DFT results

crystal & space group & system & functional & remark & result \\
\hline
delta1-ZnLiPO$_4$ & - & - & r2SCAN meta-GGA & - & percentage change in lattice constant a for a volume change of 1% 0.32; axial strain ε$_b$ (%) at a volume strain of 1% 0.33; percent change in lattice parameter c per 1% change in volume 0.36 \\
perovskite CuSeO$_3$ & - & T/K = 600 & r2SCAN meta-GGA & - & percentage ratio of third-order to harmonic forces under classical thermal sampling 23; % of heat-carrying phonon scattering from 4ph processes 11; percentage of κ$_{lat}$ carried by phonon coherences 16 \\
ZrTi$_3$N$_4$ (zirconium titanium nitride) & Cmmm & - & r2SCAN meta-GGA & - & median phonon energy weighted by contribution to the resistivity at 77 K 20 meV \\
MnZrB$_2$O$_6$ & R$\bar{3}$ & T/K = 300 & r²SCAN+U & - & percentage ratio of third-order to harmonic forces under classical thermal sampling 14; % of heat-carrying phonon scattering from 4ph processes 5; percentage of κ$_{lat}$ carried by phonon coherences 4 \\
MgTiN$_2$ (magnesium titanium nitride) & Pnma & - & HSE06 + SOC & - & 900 K conductivity-to-relaxation-time ratio (undoped) 0.00021 ×10¹⁸ per Ω m s \\
MgLaBaSbO$_6$ & F$\bar{4}$3m & electron carriers & r²SCAN + SOC & The electrons are so heavy that they may hop rather than move in bands, which the calculation assumes & absolute Seebeck coefficient S(T = 600 K) at doping level N = 1e+18 cm⁻³ -942 μV/K; absolute Seebeck coefficient S(T = 600 K) at doping level N = 1e+19 cm⁻³ -744 μV/K; absolute Seebeck coefficient S(T = 600 K) at doping level N = 1e+20 cm⁻³ -545 μV/K; absolute Seebeck coefficient S(T = 600 K) at doping level N = 1e+21 cm⁻³ -346 μV/K \\
Sc$_2$S$_3$ (scandium sulfide) & C2/m & - & HSE06 + SOC & - & thermoelectric power of the undoped crystal at 900 K -305 μV/K \\
Ca$_{11}$Si$_4$O$_{18}$S & I4/mmm & electron carriers & r²SCAN + SOC & - & absolute Seebeck coefficient S(T = 300 K) at doping level N = 1e+18 cm⁻³ -397 μV/K; absolute Seebeck coefficient S(T = 300 K) at doping level N = 1e+19 cm⁻³ -208 μV/K; absolute Seebeck coefficient S(T = 300 K) at doping level N = 1e+20 cm⁻³ -66 μV/K \\